Calculated properties

Q: What does HSE06 + SOC give for the CdSe₀.₃₁₂₅S₀.₆₈₇₅/Hg₀.₃₇₅Cd₀.₆₂₅S₀.₆₈₇₅Se₀.₃₁₂₅ heterojunction on InP(001)?
A: The Ec(Hg₀.₃₇₅Cd₀.₆₂₅S₀.₆₈₇₅Se₀.₃₁₂₅) - Ec(CdS₀.₆₈₇₅Se₀.₃₁₂₅) is -0.470 eV, the Ev(CdS₀.₆₈₇₅Se₀.₃₁₂₅) - Ev(Hg₀.₃₇₅Cd₀.₆₂₅S₀.₆₈₇₅Se₀.₃₁₂₅) is -0.219 eV, the calculated band gap Eg of CdSe0.3125S0.6875 is 1.79 eV and the calculated band gap Eg of Hg₀.₃₇₅Cd₀.₆₂₅S₀.₆₈₇₅Se₀.₃₁₂₅ is 1.10 eV.

Q: What does HSE06 + SOC give for the GaSb₀.₃₇₅P₀.₆₂₅/Ga₀.₉₃₇₅Al₀.₀₆₂₅P heterojunction on In₀.₁₂₅Al₀.₈₇₅P(001)?
A: The Ec(Al₀.₀₆₂₅Ga₀.₉₃₇₅P) - Ec(GaP₀.₆₂₅Sb₀.₃₇₅) is -0.0277 eV, the Ev(GaP₀.₆₂₅Sb₀.₃₇₅) - Ev(Al₀.₀₆₂₅Ga₀.₉₃₇₅P) is 0.952 eV, the calculated band gap Eg of GaSb0.375P0.625 is 1.09 eV and the calculated band gap Eg of Ga0.9375Al0.0625P is 2.01 eV.

Q: What does HSE06 + SOC give for the GaSb/InSb₀.₀₆₂₅As₀.₉₃₇₅ heterojunction on Al₀.₀₆₂₅Ga₀.₉₃₇₅Sb(110)?
A: The Ec(InAs₀.₉₃₇₅Sb₀.₀₆₂₅) - Ec(GaSb) is -0.906 eV, the Ev(GaSb) - Ev(InAs₀.₉₃₇₅Sb₀.₀₆₂₅) is 0.529 eV, the calculated band gap Eg of GaSb is 0.585 eV and the calculated band gap Eg of InSb0.0625As0.9375 is 0.207 eV.

Task: estimate the HSE06 + SOC result for In0.6875Ga0.3125As/In0.5Al0.3125Ga0.1875As0.3125P0.6875 on InP(001).
Answer: Ec(In₀.₅Al₀.₃₁₂₅Ga₀.₁₈₇₅As₀.₃₁₂₅P₀.₆₈₇₅) - Ec(In₀.₆₈₇₅Ga₀.₃₁₂₅As) 0.714 eV, Ev(In₀.₆₈₇₅Ga₀.₃₁₂₅As) - Ev(In₀.₅Al₀.₃₁₂₅Ga₀.₁₈₇₅As₀.₃₁₂₅P₀.₆₈₇₅) 0.385 eV, calculated band gap Eg of In₀.₆₈₇₅Ga₀.₃₁₂₅As 0.477 eV and calculated band gap Eg of In₀.₅Al₀.₃₁₂₅Ga₀.₁₈₇₅As₀.₃₁₂₅P₀.₆₈₇₅ 1.58 eV

Task: estimate the HSE06 + SOC result for the Zn₀.₄₃₇₅Hg₀.₅₆₂₅Se/Cd₀.₄₃₇₅Hg₀.₅₆₂₅S heterojunction on InP(001).
Answer: Ec(Hg₀.₅₆₂₅Cd₀.₄₃₇₅S) - Ec(Hg₀.₅₆₂₅Zn₀.₄₃₇₅Se) -0.0804 eV, Ev(Hg₀.₅₆₂₅Zn₀.₄₃₇₅Se) - Ev(Hg₀.₅₆₂₅Cd₀.₄₃₇₅S) 0.434 eV, calculated band gap Eg of Zn0.4375Hg0.5625Se 0.690 eV and calculated band gap Eg of Cd0.4375Hg0.5625S 1.04 eV

Task: estimate the HSE06 + SOC result for the In₀.₅Al₀.₅As₀.₃₁₂₅P₀.₆₈₇₅/In₀.₁₈₇₅Al₀.₀₆₂₅Ga₀.₇₅As₀.₇₅P₀.₂₅ heterojunction on GaAs(110).
Answer: Ec(In₀.₁₈₇₅Al₀.₀₆₂₅Ga₀.₇₅As₀.₇₅P₀.₂₅) - Ec(In₀.₅Al₀.₅As₀.₃₁₂₅P₀.₆₈₇₅) -0.0839 eV, Ev(In₀.₅Al₀.₅As₀.₃₁₂₅P₀.₆₈₇₅) - Ev(In₀.₁₈₇₅Al₀.₀₆₂₅Ga₀.₇₅As₀.₇₅P₀.₂₅) -0.373 eV, calculated band gap Eg of In₀.₅Al₀.₅As₀.₃₁₂₅P₀.₆₈₇₅ 1.88 eV and calculated band gap Eg of In₀.₁₈₇₅Al₀.₀₆₂₅Ga₀.₇₅As₀.₇₅P₀.₂₅ 1.42 eV

Q: What does HSE06 + SOC give for CdS0.625Te0.375/ZnTe on ZnTe(001)?
A: The Ec(ZnTe) - Ec(CdS₀.₆₂₅Te₀.₃₇₅) is 1.17 eV, the Ev(CdS₀.₆₂₅Te₀.₃₇₅) - Ev(ZnTe) is -0.469 eV, the calculated band gap Eg of CdS₀.₆₂₅Te₀.₃₇₅ is 1.28 eV and the calculated band gap Eg of ZnTe is 1.99 eV.

Q: What does HSE06 + SOC give for the Ga₀.₅₆₂₅Al₀.₄₃₇₅As/MgSe₀.₄₃₇₅S₀.₅₆₂₅ heterojunction on Al₀.₆₈₇₅Ga₀.₃₁₂₅As(110) (remark: this method failed a lab check: barrier for electrons)?
A: The Ec(MgS₀.₅₆₂₅Se₀.₄₃₇₅) - Ec(Al₀.₄₃₇₅Ga₀.₅₆₂₅As) is -0.0909 eV.

Task: estimate the HSE06 + SOC result for the Si/Ge₀.₈₄₃₇₅Si₀.₁₅₆₂₅ heterojunction on Si₀.₆₈₇₅Ge₀.₃₁₂₅(001).
Answer: Ec(Si₀.₁₅₆₂₅Ge₀.₈₄₃₇₅) - Ec(Si) 0.510 eV, Ev(Si) - Ev(Si₀.₁₅₆₂₅Ge₀.₈₄₃₇₅) -0.724 eV, calculated band gap Eg of Si 0.918 eV and calculated band gap Eg of Ge0.84375Si0.15625 0.704 eV

Task: estimate the a dielectric-dependent hybrid + SOC result for the β-Ga₁.₇₅In₀.₂₅O₃/β-Al₀.₇₅In₀.₅Ga₀.₇₅O₃ heterojunction on β-Al₀.₂₅In₀.₂₅Ga₁.₅O₃(010).
Answer: Ec(β-Al0.75In0.5Ga0.75O3) - Ec(β-Ga1.75In0.25O3) 0.219 eV, calculated band gap Eg of β-Ga1.75In0.25O3 4.79 eV and calculated band gap Eg of β-Al₀.₇₅In₀.₅Ga₀.₇₅O₃ 4.96 eV

Task: estimate the HSE06 + SOC result for the Ga0.8125Al0.1875N/Ga0.875In0.125N heterojunction on Ga0.875In0.125N(0001).
Answer: Ec(In₀.₁₂₅Ga₀.₈₇₅N) - Ec(Al₀.₁₈₇₅Ga₀.₈₁₂₅N) -0.489 eV, calculated band gap Eg of Ga0.8125Al0.1875N 3.35 eV and calculated band gap Eg of Ga0.875In0.125N 2.69 eV

Task: estimate the HSE06 + SOC result for the Ga₀.₅₆₂₅In₀.₄₃₇₅As/In₀.₂₅Al₀.₅₆₂₅Ga₀.₁₈₇₅As heterojunction on In₀.₂₅Al₀.₇₅As(001).
Answer: Ec(In₀.₂₅Al₀.₅₆₂₅Ga₀.₁₈₇₅As) - Ec(In₀.₄₃₇₅Ga₀.₅₆₂₅As) 0.629 eV, Ev(In₀.₄₃₇₅Ga₀.₅₆₂₅As) - Ev(In₀.₂₅Al₀.₅₆₂₅Ga₀.₁₈₇₅As) 0.354 eV, calculated band gap Eg of Ga0.5625In0.4375As 0.743 eV and calculated band gap Eg of In₀.₂₅Al₀.₅₆₂₅Ga₀.₁₈₇₅As 1.73 eV